Calculated properties

Task: estimate the r2SCAN result for VN (Fm-3m) (in shear on (001) along [110], other stresses relaxed) (remark: in r2SCAN the structure is unstable, or nearly so, even before it's strained; run without spin, though a magnetic state lies lower at the highest stress).
Answer: shear stress (true) at 40.2% applied shear strain 33.8 GPa and shear stress (true) at 42% applied shear strain 22.1 GPa

Task: estimate the RPBE+D4 result for Th diffusion along the coincidence interface of Ir(111) with two sheets of graphene (13 surface cells on 16 of graphene, rotated 13.9°, with graphene strained by -0.5% and -0.5%) (remark: the same calculation in r2SCAN missed its lab check; an idealized interface; its electronic state is unsure; its dispersion energy is unsure).
Answer: relative stability of substitutional Th (energy above the lowest-energy Th state there) 0.00 eV, energy of the Th–vacancy pair on the Ir lattice sites above the Th ground-state configuration there 1.87 eV and excess energy of interstitial or interstitialcy Th over the most favorable Th state there 1.51 eV

Q: What does transition-state theory on r2SCAN+rVV10 give for one HF molecule in amorphous SiO_x (x = 1.75) in a supercell of composition Si40O70 (at one cell's bottleneck, in a ring of 10 Si and 9 O atoms, centred 1.97 Å from the nearest atom of the undisturbed glass, closest contact H to O 1.49 Å) (remark: not checked against measurements; the glass is a bond-switching model; may hold only below about 10^3 Pa; uncertain by an order of magnitude or more; a real film may be far more permeable)?
A: The log10 P at 25 °C for that cell (dilute-gas permeability P in mol/(m·s·Pa)) is -17.3.

Q: What does LAK on r2SCAN geometries give for an O atom (bonded to 3 In; to 3 In and 1 Zn without the defect; 2.59 Å from the defect) at an O vacancy (charge +2; the missing O was bonded to 1 In and 2 Zn; nearest metals Zn at 2.1 Å, Zn at 2.1 Å, In at 2.5 Å, In at 3.4 Å and Zn at 3.5 Å) in amorphous In-Zn oxide (In:Zn = 1:1) (remark: such values missed their lab check; a learned potential made the glass)?
A: The ¹⁷O quadrupolar coupling constant C_Q is 5.20 MHz.

Task: estimate the r2SCAN ΔSCF on r2SCAN+rVV10 geometries result for an O atom (in C8H19HfO3; bonded to H and Hf, and to Hf of the surface) of the adsorbed product of the step O-Hf(OtBu)3* + H2O → O-Hf(OH)(OtBu)2* + tBuOH (earlier: Hf(OtBu)4 binds at O-H and loses OtBu as tBuOH) on OH-terminated m-HfO2(-111) (terminal OH: 2.3 nm⁻², bridging OH: 2.3 nm⁻²) (adsorbed at an areal density of 0.76/nm²) (remark: not checked against measurements; the product may have lower forms).
Answer: E_B(O 1s) − E_B(O 1s of O bonded to 2 H in gas-phase H2O) -2.53 eV, O 1s binding-energy shift excluding final-state relaxation, relative to O coordinated to 2 H in gaseous H2O 0.65 eV and screening contribution to the O 1s binding energy shift with respect to O bound to 2 H atoms in gaseous H2O -3.18 eV

Q: What does HSE06 on r2SCAN geometries give for an O atom (bonded to 3 In and 1 Zn; 2.94 Å from the defect) at an O vacancy with one H 2.3 Å away (charge -1; as H on metal; the missing O was bonded to 1 In and 2 Zn; the metals nearest to the vacant site are Zn at 1.5 Å, Zn at 1.6 Å, In at 1.8 Å, In at 3.0 Å and In at 3.7 Å) in amorphous oxide of In and Zn in the atomic ratio 5:1 (remark: such values missed their lab check; a learned potential made the glass; it may ionize in a larger cell; metals trap two of the electrons, and in HSE06 such forms are almost never as stable as charge +1)?
A: The ¹⁷O quadrupolar coupling constant C_Q is 2.07 MHz.

Q: What does ωB97M-V/SMD//B3LYP-D4 give for wet etching of the Si-C bond of SiF3-CH=CH2 by OH⁻ (cluster for a low-k film before or after plasma treatment) (explicit solvation by 3 further H2O, 1 mol dm⁻³ etchant, by an associative mechanism) (remark: this method missed its lab check; the change with temperature is unreliable)?
A: The activation free energy at 80 °C (largest rise from the reactants or any earlier minimum) is 131.3 kJ/mol and the decadic logarithm of the Eyring–Polanyi rate per bond in s⁻¹ at 80 °C with etchant at 1 mol dm⁻³ is -6.5.

Q: What does harmonic transition-state theory on rev-vdW-DF2 give for the conversion of adsorbed N2H4 to 2 NH2 adsorbates on acac/Mo(110) at a surface ligand density of 2.3 nm⁻² (1.75 nm² cell, acac: acetylacetonate) (remark: this method missed its lab check on clean surfaces' barriers; the layer has a lower arrangement that the search missed; any barrier to entering the layer is left out)?
A: The log10 of the reactive sticking coefficient at 300 °C, neglecting site blocking by the layer is 0.0.

Task: estimate the HSE06-D3//r2SCAN+rVV10 result for atomic N adsorbed on diamond(111), with one H on each top C atom (coverage 1.14 per nm²) (remark: not checked against measurements; at best metastable, as a reacted form is lower in r2SCAN+rVV10).
Answer: E_ad (negative values indicate attraction to the surface) -0.08 eV and adsorption energy relative to ½ N2 4.83 eV

Task: estimate the r2SCAN result for a Zn atom (bonded to 4 O; 3.69 Å from the defect) at an O vacancy holding two H (charge +2; as one H on metal and a hydroxyl; the missing O was bonded to 4 In; nearest metals In at 2.2 Å, In at 2.2 Å, In at 2.5 Å, Zn at 3.0 Å and In at 3.1 Å) in non-crystalline In–Ga–Zn oxide with [In]:[Ga]:[Zn] = 2:1:3 (remark: such values missed their lab check; a learned potential made the glass; includes a lasting rearrangement of the glass).
Answer: ⁶⁷Zn quadrupolar coupling constant C_Q 26.6 MHz and EFG asymmetry parameter η 0.48

Task: estimate the r2SCAN result for interstitial Ar in θ-Al2O3 (C2/m) (in the lowest form on its migration path) (remark: not checked against measurements).
Answer: lowest principal value of the force dipole tensor at defect charge q = 0 (positive when it dilates the crystal) 16.2 eV, intermediate eigenvalue of the elastic dipole tensor in charge state 0 (positive for lattice expansion) 24.4 eV and largest principal value of the elastic dipole tensor in charge state 0 (positive for lattice expansion) 27.9 eV

Q: What does HSE06 give for O-site N with added H close to the a-HfO2/a-In3GaZn2O8 interface (a-In3GaZn2O8 side of interface 1, d = 2.6 Å) (remark: one site in one model; shallow levels aren't counted; the passivant doesn't stay bonded at the defect; a nearby site is lower; a lower state of another sort isn't counted; includes a wider rearrangement of the stack; a more oxidized form may be more stable)?
A: The most stable defect charge state with the Fermi energy at the amorphous In3GaZn2O8 valence-band edge is 6 e and the equilibrium defect charge in the n-type limit, E_F = E_C of amorphous In3GaZn2O8 is 0.00 e.

Q: What does HISS give for N substituting for Si close to the interface of SiO2 with the polar 4H-SiC surfaces (within the 4H-SiC layer, 0.6 Å from its C-polar (000-1) face adjoining SiO2 at interface 2, site bonded to 4 C) (remark: one site in one model; one charge is only metastable; includes a wider rearrangement of the stack; the same calculation in HSE06 missed its lab check)?
A: The ε(-1/-2) − E_VBM, 4H-SiC is 4.65 eV, the ε(-1/-3) − E_VBM, 4H-SiC is 4.58 eV and the ε(-2/-3) − E_VBM, 4H-SiC is 4.50 eV.

Task: estimate the r2SCAN on PBEsol geometries result for randomly distributed substitutional Mo on Ru sites in ruthenium (Ru) (P63/mmc) (3.1 defects per 100 lattice sites).
Answer: approximate relative contribution of ruthenium to the PDOS at E_F 97 % and approximate relative contribution of molybdenum to the PDOS at E_F 3 %

Task: estimate the r2SCAN+rVV10 result for Pca2₁ HfO2 with Sr on 6.25% and Nb on 12.5% of the cation sites (stress-free, one Hf26Nb4Sr2O64 SQS, homogeneous ferroelectric reversal along the tetragonal-mediated path) (remark: the tetragonal structure is distorted).
Answer: mean anion travel with respect to the cation sublattice 0.550 Å and effective charge of an anion over its travel -1.96 e

Task: estimate the PBE0-D3(BJ) on r2SCAN+rVV10 geometries result for the reaction Sr-O + NH3 → Sr-NH2 + H-O of one molecule with one Sr-O bond in SrTiO3 with an amorphous structure (at one 2.5 Å bond picked as typical, with the attacked Sr bonded to 8 O, and the leaving O to 1 Ti and 4 Sr at angles of 87°, 95°, 104° and 105° to the bond) (remark: the same calculation in r2SCAN+rVV10 missed its lab check on reaction energies; a learned potential made the glass; other bonds change too; the search is unsure in glasses with a metal; the attacked bond doesn't fully break).
Answer: Δ_rE relative to the infinitely separated molecule and glass, negative if exoergic 0.94 eV